Computed values

HSE06 run on V₃Ni (Pm-3n, No. 223), Bi_{Ni} center, 1 in 8 finished: energy of substitution = 2.0 eV
LDA run on Zr₃Cu₄Al₂ (C2/m, No. 12) (remark: doubtful: it includes the strain energy of another functional's geometry) finished: E_f = -0.3 eV per atom
r²SCAN run on ZrPtSe₂Te₂ (P-3m1, No. 164), neutral Se_{Te} center, 24-atom cell finished: average DOS within approximately ±0.4 eV of the Fermi level = 0.270 states/eV per atom
r²SCAN run on Mg3CdZn2S6 (R3m), neutral Mg vacancy (site 2 of 3), 48-atom cell, from the pure elements finished: energy of formation = 6.3 eV
GGA-PBEsol run on Ti₃V₃Pt₂ (R32, No. 155) finished: average volume per atom = 14 Å^3/atom
HSE06 run on ordered Hg₀.₂Zn₀.₈Te(010) slab (Imm2, No. 44), 10.9 Å film finished: mean nearest-neighbour distance = 2.637 Å, z_max − z_min of the slab's atomic positions = 9.101 Å, shortest interatomic distance = 2.594 Å
GGA-PBEsol run on VWRu, (100) film, about 8 Å thick, with Fe for the outermost Ru finished: average DOS within approximately ±0.2 eV of the Fermi level = 1.106 states/eV per atom, spin polarization around the Fermi energy = -23.55 %, largest on-site spin moment = 2.425 μB
HSE06 run on Mg2ScAu4Al (R-3m), neutral Al vacancy, 32-atom cell, from the pure elements (remark: doubtful: it includes the strain energy of another functional's geometry) finished: energy of formation = 1.4 eV
r2SCAN+SOC run on BaNiAuP (P4/nmm, No. 129) finished: average DOS within approximately ±0.2 eV of the Fermi level = 0.631 states/eV per atom
GGA-PBEsol run on clinopyroxene CaFeGe₂O₆(001) slab, 10.4 Å film finished: surface formation energy = 0.8 J/m²
SCAN+rVV10 run on Pt₉ZnSn₂ (P4/mmm, No. 123) finished: average DOS within approximately ±0.4 eV of the Fermi level = 0.463 states/eV per atom
HISS run on TiMnTe₈ (P422, No. 89) (remark: doubtful: it relaxed to a cell whose proportions differ from the given one's by over 8%) finished: net magnetization = 0.4 μ_B/atom